Q: What does HSE06 give for a neutral chromium antisite on the antimony site in CrMnSb2O8 (Cmmm) (24-atom cell) (remark: not the ground state)?
A: The theoretical gap between filled and empty levels is 0.030 eV, the net spin moment of the cell is 15 μB and the largest spin moment on one atom is 3.496 μB.

Task: estimate the PBEsol result for Ni substituting for Co (site 1 of 2) in Co3C2Se2O10 (C2/m) (1 in 6) (remark: doubtful: the moment doesn't fit the electron count, so bands are partly filled on this k-mesh).
Answer: theoretical gap between filled and empty levels 0.000 eV

Q: What does HSE06 give for bismuth incorporated on the sulfur sublattice in stannite-type Cu2HgGeS4 (1 in 16)?
A: The theoretical gap between filled and empty levels is 0.000 eV.

Task: estimate the optB88-vdW result for neutral interstitial hafnium in Hf4SSe7 (Pm) (24-atom cell).
Answer: theoretical gap between filled and empty levels 0.000 eV

Task: estimate the r2SCANh result for nickel incorporated on the silicon sublattice (site 3 of 3) in HP2-SiS2 (P2_1/c) (1 in 12).
Answer: theoretical gap between filled and empty levels 1.491 eV

Q: What does OFR2 give for BaCuSb (P63/mmc)?
A: The theoretical gap between filled and empty levels is 0.000 eV.

Q: What does PBEsol give for Cl substituting for Se (site 3 of 3) in MgCd3Se3Te (P3m1) (1 in 12)?
A: The theoretical gap between filled and empty levels is 0.000 eV.

Task: estimate the HSE06 result for Se substituting for S in Zr2PdS4 (I41/amd) (1 in 16).
Answer: theoretical gap between filled and empty levels 0.094 eV

Q: What does MN15 give for rhenium incorporated on the lithium sublattice (3-fold site) in anticotunnite Li2O (12.5% Re) (remark: doubtful: the moment doesn't fit the electron count, so bands are partly filled on this k-mesh)?
A: The theoretical gap between filled and empty levels is 0.000 eV, the net spin moment of the cell is 0.667 μB and the largest spin moment on one atom is 0.856 μB.

Q: What does HSE06 give for a neutral missing nitrogen atom (next to 3 Ge and 1 Si) in ZrGe4SiN8 (R3m) (28-atom cell)?
A: The theoretical gap between filled and empty levels is 0.000 eV and the largest spin moment on one atom is 0.135 μB.

Q: What does r²SCAN give for Ga8P3As2Sb3 (P3m1)?
A: The theoretical gap between filled and empty levels is 0.000 eV.

Q: What does HSE06 give for Ag substituting for Hg (next to 2 Se and 2 Te) in Hg4SSe2Te (Pmm2) (1 in 16)?
A: The theoretical gap between filled and empty levels is 0.000 eV.

Task: estimate the LDA result for a neutral tellurium antisite on the tungsten site (next to 5 S and 1 Te) in W2S3Te (P2/m) (24-atom cell).
Answer: theoretical gap between filled and empty levels 0.000 eV

Q: What does vdW-DF-C09 give for a neutral missing germanium atom in Cu2MnGeSe4 (Pmn2_1) (32-atom cell)?
A: The theoretical gap between filled and empty levels is 0.000 eV.

Task: estimate the HSE06+D3(BJ) result for Se substituting for I (next to 1 Li and 2 Sc) in LiScI4 (C2/m) (1 in 24) (remark: doubtful: a missing or small moment may come from starting with too little spin, or none).
Answer: theoretical gap between filled and empty levels 0.000 eV

Task: estimate the r2SCAN+D3(BJ)-ATM+SOC result for Cl substituting for Se (3-fold site) in laitakarite (Bi4Se3) (R-3m) (1 in 12).
Answer: theoretical gap between filled and empty levels 0.000 eV

Task: estimate the LDA result for tin incorporated on the arsenic sublattice (site 5 of 7) in In7GaPAs7 (P1) (1 in 14).
Answer: theoretical gap between filled and empty levels 0.000 eV

Q: What does DD-r2SCANH give for a neutral H vacancy in HSbS2 (P-1) (32-atom cell)?
A: The theoretical gap between filled and empty levels is 0.974 eV, the net spin moment of the cell is 1 μB and the largest spin moment on one atom is 0.189 μB.

Task: estimate the revTPSS result for silicon incorporated on the boron sublattice (site 2 of 4) in Ga3AlB4N8 (P3m1) (25% Si).
Answer: theoretical gap between filled and empty levels 0.000 eV

Q: What does r²SCAN give for a neutral missing copper atom in quadruple perovskite CaCu3Mn4O12 (Im-3) (40-atom cell) (remark: doubtful: the cells may be in different spin or electronic states, so their differences needn't come from the stated change)?
A: The theoretical gap between filled and empty levels is 0.000 eV.

Task: estimate the HSE06 result for tin incorporated on the antimony sublattice (site 2 of 2) in GaAl3P2Sb2 (Cm) (1 in 12).
Answer: theoretical gap between filled and empty levels 0.000 eV

Q: What does PBEsol give for phosphorus incorporated on the oxygen sublattice (site 6 of 8) in V3GaO8 (P1) (1 in 24) (remark: doubtful: the moment doesn't fit the electron count, so bands are partly filled on this k-mesh)?
A: The theoretical gap between filled and empty levels is 0.000 eV.

Q: What does PBEsol give for a neutral missing gallium atom (site 1 of 3) in In4Ga3Sb7 (Cm) (42-atom cell) (remark: doubtful: the moment doesn't fit the electron count, so bands are partly filled on this k-mesh)?
A: The theoretical gap between filled and empty levels is 0.000 eV.

Q: What does r²SCAN give for chromium incorporated on the zinc sublattice in Cu2ZnSnS4 (I-42m) (1 in 5)?
A: The theoretical gap between filled and empty levels is 0.158 eV.